First-principles data

1. bare bixbyite Y2O3(111), surface Y atom (bonded to 5 O, and to S of the adsorbate; 0.9 Å below the adsorbate-free surface's top heavy atom; one of 3 alike) beside reacted EtSH (split into C2H5S (on Y) and H (on O)), coverage 0.52 per nm²: HSE06 ΔSCF on r2SCAN+rVV10 geometries (remark: its lab check passed, but had no case like this; its calibration, in a metal, may not carry over; other products may be lower; less sure for a transition metal in a compound) core-level Y 3d5/2 binding energy (from the vacuum level of the adsorbate-free surface, calibrated to one measured line) 161.01 eV
2. alpha-aluminum oxide (space group R-3c), Hf_{Al}-Ge_{Al} pair, -1 charge state, S = 1/2, symmetry close to C3: r2SCAN on HSE06 geometries net spin on all the Al atoms 0.02 electrons, net spin on all the Ge atoms 0.44 electrons, net spin on all the Hf atoms 0.15 electrons, net spin on all the O atoms 0.40 electrons
3. platinum silicide (space group Pnma), MnP prototype, b < a < c setting, pure shear stress on (010) along [001], other strains free to relax: DFT (r2SCAN) (remark: not checked against measurements; in r2SCAN the structure is unstable, or nearly so, even before it's strained; earlier instabilities weren't tested) engineering shear strain at the peak stress 17.5 %
4. gaseous Hf(NMe2)3(OiPr), name: tris(dimethylamido)(isopropoxo)hafnium: binary-encounter-Bethe (BEB) theory on G0W0 levels//ωB97X-D3(BJ) (remark: not checked against measurements) electron-impact ionization rate coefficient (Maxwellian electrons, kT = 2 eV) 1.6e-15 m³/s, electron-impact ionization rate coefficient (Maxwellian electrons, kT = 3 eV) 1.1e-14 m³/s, electron-impact ionization rate coefficient (Maxwellian electrons, kT = 5 eV) 6.2e-14 m³/s, electron-impact ionization rate coefficient (Maxwellian electrons, kT = 10 eV) 3e-13 m³/s
5. OH overlayer on Ir(100), surface cell area 1.19 nm²: rev-vdW-DF2 (remark: at best metastable in rev-vdW-DF2) mean formation energy per adsorbate (15.1 per nm², against H2O(g) and H2(g)) 0.05 eV
6. a-In-Zn-O (cation ratio In:Zn = 2:1), Zn atom (bonded to 4 O; 3.99 Å from the defect) at an O vacancy (charge 0; the missing O was bonded to 2 In and 1 Zn; nearest metals In at 1.5 Å, In at 1.9 Å, Zn at 2.1 Å, Zn at 3.6 Å and In at 3.6 Å): DFT (r2SCAN) (remark: not checked against measurements; a learned potential made the glass; includes a lasting rearrangement of the glass; with the core hole its sign may differ) initial-state Zn 1s binding-energy shift (relative to its element's mean in the defect-free film) 0.10 eV, initial-state Zn 1s binding-energy shift (relative to the same atom without the defect) 0.02 eV
7. HfSiO4 (space group I41/amd), La on Hf's site next to interstitial H, charge +1, spin 1/2, about C1 symmetry, nucleus: Si with 4 O at 1.60 to 1.65 Å, 1.65 Å from the atom with the most spin: hybrid DFT (HSE06) (remark: the defect's images may have set the spin's place; the isotropic part lacks core polarization) isotropic ²⁹Si hyperfine coupling a 24.4 MHz, axial ²⁹Si hyperfine coupling b (A∥ = a + 2b) -0.97 MHz
8. gallium phosphide, Mn_{i} center, lowest-energy state along the hop path: hybrid DFT (HSE06) (remark: not checked against measurements) relaxation volume (charge +2, Fermi level at the valence band top) 17.4 Å³, relaxation volume (charge +2, Fermi level at the conduction band bottom) 11.0 Å³
9. monoclinic ZrO2 (space group P21/c), Ir on Zr's site, net spin 2 μB at charge +1 and 1 μB at charge 0: DFT (r2SCAN) (remark: the spin is unsure; such values missed their lab check) emission width at 0 K (electron capture at charge +1) 0.48 eV
10. zircon (ZrSiO4), P_{Si}-P_{Si} pair, charge +1, spin 1/2, about Cs symmetry, nucleus: O with 1 Si at 1.61 Å and 2 Zr at 2.19 to 2.21 Å, 2.21 Å from the atom with the most spin, mean of 2 alike: r2SCAN on HSE06 geometries (remark: this charge is never the stable one; in a test radical the isotropic part was over 25% off the all-electron value) isotropic ¹⁷O hyperfine coupling a 1.55 MHz, axial ¹⁷O hyperfine coupling b (A∥ = a + 2b) -1.39 MHz
11. β-Si3N4(0001) with 6.0 NH2 and 6.0 NH per nm², reaction N-H* + N-Ta(NH2)4* → (N)2Ta(NH2)3* + NH3 (condensation; following N-H* + TaCl5 → N-TaCl4* + HCl and then N-TaCl4* + NH3 → N-TaCl3(NH2)* + HCl and then N-TaCl3(NH2)* + NH3 → N-TaCl2(NH2)2* + HCl and then N-TaCl2(NH2)2* + NH3 → N-TaCl(NH2)3* + HCl and then N-TaCl(NH2)3* + NH3 → N-Ta(NH2)4* + HCl; the grafted Ta is bonded to one NH of the surface), 1.50 nm² cell: r2SCAN+rVV10 (remark: not checked against measurements; may be largely strain) activation barrier 1.08 eV, reverse barrier (from the adsorbed products) 0.57 eV
12. gas-phase dissociation Si(NH2)(NMe2)3⁺ → Si(NH2)(NMe2)2 + NMe2⁺ (rearranged): ωB97M-V//ωB97X-D3(BJ) (remark: not checked against measurements) dissociation energy at 0 K 2.83 eV